Computed values

1. gas-phase DEA reaction HfH<sub>2</sub> + e⁻ → HfH⁻ + H: PBE0-D3(BJ)//ωB97X-D3(BJ) (remark: not checked against measurements) thermochemical threshold E<sub>th</sub>(0 K) 2.46 eV
2. gas-phase reaction e + CrO<sub>2</sub>(NH<sub>2</sub>)<sub>2</sub> → CrO(NH<sub>2</sub>)<sub>2</sub> + O⁺ + 2e: ωB97M-V//ωB97X-D3(BJ) (remark: not checked against measurements; unsure, as CCSD(T) disagrees; the double hybrid and the other functionals disagree; a structure keeps a stray imaginary mode) thermochemical threshold E<sub>th</sub>(0 K) 18.04 eV
3. gas-phase dissociative ionization e⁻ + SnCpCl3 → SnCpCl2⁺ + Cl + 2 e⁻: B2GP-PLYP-D3(BJ)//ωB97X-D3(BJ) (remark: not checked against measurements) thermochemical threshold E<sub>th</sub>(0 K) 10.91 eV
4. gas-phase ion-pair formation e⁻ + SnMe → Sn⁺ + CH3⁻ + e⁻: B2GP-PLYP-D3(BJ)//ωB97X-D3(BJ) (remark: not checked against measurements) thermochemical threshold E<sub>th</sub>(0 K) 9.32 eV
5. gas-phase ion-pair formation e⁻ + Te(NMe2)(OH) → Te(NMe2)⁺ + OH⁻ + e⁻: B2GP-PLYP-D3(BJ)//ωB97X-D3(BJ) (remark: not checked against measurements) thermochemical threshold E<sub>th</sub>(0 K) 8.34 eV
6. the gas-phase dissociative electron attachment e⁻ + Me2S → CH3SCH2⁻ (rearranged) + H, parent molecule: dimethyl sulfide: B2GP-PLYP-D3(BJ)//ωB97X-D3(BJ) (remark: not checked against measurements) thermochemical threshold E<sub>th</sub>(0 K) 1.67 eV
7. gas-phase DEA reaction GeOI + e⁻ → GeI⁻ + O: B2GP-PLYP-D3(BJ)//ωB97X-D3(BJ) (remark: not checked against measurements) thermochemical threshold E<sub>th</sub>(0 K) 2.63 eV
8. dissociative electron capture by gaseous Si(NH<sub>2</sub>)<sub>2</sub> to form the Si(NH<sub>2</sub>)⁻ anion and neutral NH<sub>2</sub>: B2GP-PLYP-D3(BJ)//ωB97X-D3(BJ) (remark: not checked against measurements; a ground state's spin is unsure) thermochemical threshold E<sub>th</sub>(0 K) 4.27 eV
9. gas-phase dipolar dissociation e⁻ + GaH<sub>3</sub>(NH<sub>3</sub>) → GaH<sub>3</sub>⁻ + NH<sub>3</sub>⁺ + e⁻: B2GP-PLYP-D3(BJ)//ωB97X-D3(BJ) (remark: not checked against measurements) thermochemical threshold E<sub>th</sub>(0 K) 10.66 eV
10. the gas-phase dissociative ionization e⁻ + Ti(OMe) → Ti⁺ + OCH3 + 2 e⁻: PBE0-D3(BJ)//ωB97X-D3(BJ) (remark: not checked against measurements; a ground state's spin is unsure) thermochemical threshold E<sub>th</sub>(0 K) 10.54 eV
11. dissociative attachment process e + AsHCl<sub>2</sub> → H⁻ + AsCl<sub>2</sub> in the gas phase: r2SCAN-D4//ωB97X-D3(BJ) (remark: not checked against measurements) thermochemical threshold E<sub>th</sub>(0 K) 1.98 eV
12. gas-phase DEA channel GeH<sub>2</sub>(thf) + e⁻ → GeH(thf)⁻ (weakly bound fragment complex) + H, thf: tetrahydrofuran: r2SCAN-D4//ωB97X-D3(BJ) (remark: not checked against measurements) thermochemical threshold E<sub>th</sub>(0 K) 2.05 eV
13. OH⁺ + Lu(OH) + 2e⁻ fragmentation channel of gas-phase Lu(OH)<sub>2</sub> under electron impact: B2GP-PLYP-D3(BJ)//ωB97X-D3(BJ) (remark: not checked against measurements) thermochemical threshold E<sub>th</sub>(0 K) 17.41 eV
14. the gas-phase dissociative ionization e⁻ + MoO2Et → Mo(O)Et + O⁺ + 2 e⁻: CCSD(T)//ωB97X-D3(BJ) (remark: not checked against measurements; a large triples correction) thermochemical threshold E<sub>th</sub>(0 K) 20.40 eV
15. the gas-phase dissociative electron attachment e⁻ + RuH2Cl2 → RuHCl2 + H⁻: B2GP-PLYP-D3(BJ)//ωB97X-D3(BJ) (remark: not checked against measurements) thermochemical threshold E<sub>th</sub>(0 K) 1.92 eV
16. gas-phase reaction e + C<sub>2</sub>H<sub>3</sub>Cl → CH<sub>2</sub>CCl + H⁺ + 2e, parent molecule: chloroethylene: PBE0-D3(BJ)//ωB97X-D3(BJ) thermochemical threshold E<sub>th</sub>(0 K) 18.08 eV